{"formula": "atomic F adsorbed on hydroxylated wurtzite ZnO(10-10), with 3.0 terminal OH, 3.0 bridging OH and 3.0 H2O per nm²", "case": "coverage 0.75 per nm²", "xc": "r²SCAN+rVV10", "remark": "a self-trapped state could be lower; the gap nearly closes, so it's sensitive to the cell and method", "nonlocal dispersion contribution to the adsorption energy [eV]": -0.09, "change in vibrational zero-point energy (ZPE) due to adsorption [eV]": 0.05, "highest harmonic ν̃ of the adsorbate [cm⁻¹]": 366}
{"formula": "HF on an initially clean (110) surface of IrO2", "case": "coverage 0.83 per nm², reacted: split into F (on Ir) and H (on O), 1 F-H bond opened", "xc": "r²SCAN+rVV10", "remark": "the thin slab distorts", "nonlocal dispersion contribution to the adsorption energy [eV]": -0.12}
{"formula": "ZnMe2 adsorbed on bare Rh(111)", "case": "coverage 1.01 per nm², reacted: split into ZnCH3 (on Rh) and CH3 (on Rh), 1 Zn-C bond opened", "xc": "r²SCAN+rVV10", "nonlocal dispersion contribution to the adsorption energy [eV]": -0.46}
{"formula": "fluorine adatom on the clean NiO (100) surface", "case": "adsorbate density 0.73 nm^-2", "xc": "r²SCAN+rVV10", "remark": "the gap nearly closes, so it's sensitive to the cell and method; no Hubbard U", "nonlocal dispersion contribution to the adsorption energy [eV]": -0.06, "change in vibrational zero-point energy (ZPE) due to adsorption [eV]": 0.04, "highest harmonic ν̃ of the adsorbate [cm⁻¹]": 560}
{"formula": "adsorption of O2 on Ta-terminated θ-TaN(0001) (bare)", "case": "coverage 1.12 per nm², reacted: split into 2 × O (on Ta), 1 O-O bond opened", "xc": "r²SCAN+rVV10", "remark": "the surface is metastable, as it has a lower form", "nonlocal dispersion contribution to the adsorption energy [eV]": -0.21}
{"formula": "atomic F adsorbate on Ge(111) capped with one H per top Ge atom", "case": "adsorbate density 0.80 nm^-2", "xc": "r²SCAN+rVV10", "remark": "a self-trapped state could be lower; the gap nearly closes, so it's sensitive to the cell and method; at best metastable, as a reacted form is lower in r2SCAN+rVV10", "nonlocal dispersion contribution to the adsorption energy [eV]": -0.07, "change in vibrational zero-point energy (ZPE) due to adsorption [eV]": 0.05, "highest harmonic ν̃ of the adsorbate [cm⁻¹]": 482}
{"formula": "atomic Cl adsorbed on Si(111), with one OH on each top Si atom", "case": "adsorbate density 0.87 nm^-2", "xc": "r²SCAN+rVV10", "remark": "a self-trapped state could be lower; the gap nearly closes, so it's sensitive to the cell and method; an idealized termination", "nonlocal dispersion contribution to the adsorption energy [eV]": -0.12, "change in vibrational zero-point energy (ZPE) due to adsorption [eV]": 0.03, "highest harmonic ν̃ of the adsorbate [cm⁻¹]": 164}
{"formula": "SiH4 on θ = 0.25 ML O (hcp hollows, 2×2) on Ru(0001)", "case": "coverage 0.99 per nm², reacted: split into SiH2 (on Ru) and 2 × H (on Ru), 2 Si-H bonds opened", "xc": "r²SCAN+rVV10", "nonlocal dispersion contribution to the adsorption energy [eV]": -0.36}